DFT results

| compound | space group | functional | remark | result |
|---|---|---|---|---|
| CsCd2BO3Cl2 | R32 | DFT (LDA) | - | elastic Debye temperature 172.0 K |
| Ga4Cd | C2/m | OFR2 | doubtful: it relaxed to a cell whose proportions differ from the given one's by over 8% | energy of formation 0.1 eV per atom |